DFT-LDA gives Ca1 Pt2 Y1 (P4/mmm, No. 123) (+1.5% uniaxial strain along [001], other dimensions held) (remark: doubtful) a ⟨v$_F$⟩ of 7.033 10⁵ m/s. HISS gives In1 Lu2 Zr1 (P4/mmm, No. 123) (on the lattice of Sc2ZrIn) (remark: doubtful) a ⟨v$_F$⟩ of 4.944 10⁵ m/s. mBEEF predicts that Au1 Zn1 (P$\bar{6}$m2, No. 187) (remark: doubtful) has a ⟨v$_F$⟩ of 8.977 10⁵ m/s. GGA-PBEsol gives Ge1 In3 (I4/mmm, No. 139) a ⟨v$_F$⟩ of 10.83 10⁵ m/s, a stiffness matrix element C11 of 38.27 GPa, a stiffness matrix element C12 of 60.84 GPa, a stiffness matrix element C13 of 55.39 GPa, a stiffness matrix element C33 of 49.92 GPa and a stiffness matrix element C44 of 11.46 GPa. DFT-LDA predicts that Ca2 Si1 Sr1 (P4/mmm, No. 123) has a ⟨v$_F$⟩ of 3.487 10⁵ m/s. HSEsol gives Ta2MoGa (P4/mmm) (remark: doubtful) a ⟨v$_F$⟩ of 4.620 10⁵ m/s. r²SCAN predicts that α-NiS (P63/mmc) (remark: doubtful) has a ⟨v$_F$⟩ of 3.384 10⁵ m/s. SCAN predicts that L21 ZrAu$_2$In (remark: doubtful) has a ⟨v$_F$⟩ of 7.785 10⁵ m/s. HISS+SOC gives ordered Mg$_{0.5}$Zn$_{0.5}$Cu (P4/mmm, No. 123) (remark: doubtful) a ⟨v$_F$⟩ of 14.02 10⁵ m/s. DFT-LDA predicts that Ag3 Pt1 (Pm$\bar{3}$m, No. 221) (+3% uniaxial strain along [111]) (remark: doubtful) has a ⟨v$_F$⟩ of 8.838 10⁵ m/s. r²SCAN predicts that TaPd2 (Immm) (+1.2% biaxial strain in the (001) plane) has a ⟨v$_F$⟩ of 5.284 10⁵ m/s, an E$_{strain}$ of 5.006 meV/atom and an average in-plane stress (tensile positive) of 4.315 GPa. rMS-RPBEl gives Ti1 Zn1 (P4/nmm, No. 129) (on the lattice of TiAg) (remark: doubtful) a ⟨v$_F$⟩ of 2.668 10⁵ m/s. WC gives Ag1 Ca1 La1 Mg1 (P4mm, No. 99) (remark: doubtful) a ⟨v$_F$⟩ of 3.253 10⁵ m/s. GGA-PBEsol gives InGaTe2 (P4/mmm) (at 3 GPa) (remark: doubtful) a ⟨v$_F$⟩ of 8.168 10⁵ m/s. rev-vdW-DF2 gives ordered W$_{0.5}$Mo$_{0.5}$Pt (Pmmm, No. 47) (on the lattice of WMoRh2) (remark: doubtful) a ⟨v$_F$⟩ of 3.415 10⁵ m/s. SG4 predicts that Ti (P6/mmm, No. 191) (-1.2% uniaxial strain along [1-100]) has a ⟨v$_F$⟩ of 2.321 10⁵ m/s, an E$_{strain}$ of 1.582 meV/atom and a uniaxial stress (+ tensile, − compressive) of -1.970 GPa. HSE predicts that Ge2 Mg1 Sc1 (P4/mmm, No. 123) (remark: doubtful) has a ⟨v$_F$⟩ of 7.835 10⁵ m/s. OFR2 gives AuSn2 (Fm-3m) (remark: doubtful) a ⟨v$_F$⟩ of 9.609 10⁵ m/s. r²SCAN gives Bi2 Pt1 (Fm$\bar{3}$m, No. 225) (remark: doubtful) a ⟨v$_F$⟩ of 8.135 10⁵ m/s. r²SCAN predicts that CaY2Ru (P4/mmm) (remark: doubtful) has a ⟨v$_F$⟩ of 2.946 10⁵ m/s. sX-LDA gives Ir3In (Pm-3m) (on the lattice of Pt3In) (remark: doubtful) a ⟨v$_F$⟩ of 5.214 10⁵ m/s. r²SCAN predicts that Mg1 Rh1 Sc2 (P4mm, No. 99) (at 6 GPa) has a ⟨v$_F$⟩ of 2.720 10⁵ m/s, a spin polarisation near the Fermi level of 29.87 % and a largest on-site spin moment of 0.604 Bohr magnetons. GGA-PBEsol gives Ga1 Ir1 Mg1 Sr1 (R3m, No. 160) (remark: doubtful) a ⟨v$_F$⟩ of 4.343 10⁵ m/s. vdW-DF3-opt1 predicts that ScPdIn2 (P4/mmm) has a ⟨v$_F$⟩ of 3.985 10⁵ m/s.